Calculated properties

crystal	symmetry	method	bulk elastic modulus [GPa]
BrPrRh	P-3m1	r²SCAN+D4	37
CaLaMnNbO6	Pc	r2SCAN meta-GGA	150
NSnTi3	Cmcm	r2SCAN meta-GGA	147
Bi2Sb2Te3	R-3m	r²SCAN+rVV10	35
post-perovskite CaO3Pt	-	r2SCAN meta-GGA	170
Zr6ZnN	P-1	r2SCAN meta-GGA	107
Co3Li2NbO8	R-3m	r²SCAN+rVV10	155
Cu3Al4	Ia-3d	r2SCAN meta-GGA	122